hybrid DFT (HSE06) run on Ba₂Pt₃Ga (space group Pmm2, #25) finished: energy of formation = -0.8 eV per atom
PET-MAD-S 1.6+D3(BJ) (machine-learned potential) run on AlGa₃S₄F₄ (space group P3m1, #156) finished: volume = 19 Å³ per atom
DFT (PBEsol) run on RbAgS (space group P4/nmm) finished: mean electron mass = 0.18 electron masses
PET-OMat-S (machine-learned potential) run on AuCu₄Pd (space group F4̄3m, #216) (remark: without LO-TO splitting) finished: top optical phonon = 347 cm⁻¹
DFT (r2SCAN) run on CdHg4Te5 (space group I-4) finished: volume = 35 Å³ per atom
PET-OMat-S (machine-learned potential) run on Hf₄V₃MoGa₄ (space group I4̄2m, #121) finished: shear modulus (Hill average) = 41.02 GPa, Young's modulus (Hill average) = 112.2 GPa, highest zone-centre vibration of the computed cell = 268.5 cm⁻¹, energy of mixing from HfVGa and HfMoGa in the P4/nmm structure = -12.90 meV/atom, Poisson's ratio (Hill average) = 0.368, longitudinal speed of sound in a polycrystal = 4.424 km/s
hybrid DFT (HSE06) run on ordered In₀.₅Al₀.₅Se (space group Cm, #8) finished: energy of formation = -0.8 eV per atom
DFT (r2SCAN) run on AuTlI3Br (space group Cc) (remark: doubtful: it includes the strain energy of another functional's geometry) finished: energy of formation = -0.5 eV per atom
hybrid DFT (HSE06) run on SrLaNi2Sb2 (space group P-3m1) (remark: without LO-TO splitting) finished: top optical phonon = 215 cm⁻¹
SOGGA run on TaNb₃AsP₃ (space group Cm, #8) finished: density of states within about 0.4 eV of the Fermi level = 0.226 states/eV per atom, energy of mixing from Nb4AsP3 and Ta4AsP3 in the Cm structure = -0.037 meV/atom
r2SCAN+D3(BJ) run on ordered WSe₁.₅Te₀.₅ (space group P6̄m2, #187) (remark: without LO-TO splitting) finished: top optical phonon = 306 cm⁻¹
OFR2 run on Hf₂TiNbN₄ (space group P3m1, #156) (remark: doubtful: it includes the strain energy of another functional's geometry) finished: energy of formation = -1.8 eV per atom
PET-OMAD-S (machine-learned potential) run on Sr₂SbBr (space group R3̄m, #166) finished: lowest optical phonon at the zone centre (negative if imaginary) = 58.62 cm⁻¹
SCAN run on zincblende magnesium telluride, shear strain of +6.75% between the [001] and [110] directions finished: energy relative to the unstrained cell = 9.126 meV/atom, shear stress = 1.285 GPa
r2SCAN+D3(BJ) run on trigonal selenium (space group P3₁21, #152), +1% uniaxial deformation along [0001] finished: lowest optical phonon at the zone centre (negative if imaginary) = 106.9 cm⁻¹, mean lattice thermal conductivity at 300 K = 2.321 W/(m K), lattice thermal conductivity across the c axis at 300 K = 0.940 W/(m K), lattice thermal conductivity along the c axis at 300 K = 5.084 W/(m K), mean lattice thermal conductivity at 300 K with a single isotope of each element = 2.367 W/(m K) [experimental value: unstrained Se (P3121): thermal conductivity = 0.0137 W/(cm K) (in the basal plane, 273.2 K), thermal conductivity = 4.5 W/(m K) (along c, 300 K); unstrained Se (hexagonal, P3121): thermal conductivity = 2.04 W/(m K) (298 K)]
DFT (PBEsol) run on Hf₂ZnGa (space group P4/mmm, #123) finished: volume = 17 Å³ per atom
mBJ run on ordered Na₂S₀.₅Se₀.₅ (space group R3̄m, #166) finished: calculated smallest direct gap = 4.364 eV
DFT (r2SCAN) run on Ti₆AlSiC₄ (space group P6̄m2, #187) finished: lattice constant a = 3.069 Å, lattice constant c = 18.14 Å, density = 4.379 g/cm³, mean distance to the nearest neighbour = 2.216 Å [experimental value: Ti3Si0.5Al0.5C2 (alloy, P63/mmc): density = 4.35 g/cm³ (polycrystal, 298 K)]
mBEEF run on Sr₂Au₂ZnSi₅ (space group Amm2, #38) finished: density of states within about 0.2 eV of the Fermi level = 0.361 states/eV per atom
DFT (PBEsol) run on ZrIr₂ (space group Cmmm, #65) finished: energy of formation = -0.8 eV per atom
MS2 run on Ta₂HfAl₉ (space group Fmmm, #69) finished: density of states within about 0.4 eV of the Fermi level = 0.239 states/eV per atom
SevenNet-l3i5 (machine-learned potential) run on ScNbO4 (space group C2/m) finished: volume = 14 Å³ per atom
revPBE0+SOC run on MgHfF₆ (space group R3̄, #148) (remark: without LO-TO splitting) finished: top optical phonon = 650 cm⁻¹
r2SCAN+D3(BJ) run on Ba₂OsBiO₆ (space group R3̄, #148), -0.75% uniaxial deformation along [11̄00] (remark: not the ground state) finished: net moment = 0.3 μB per atom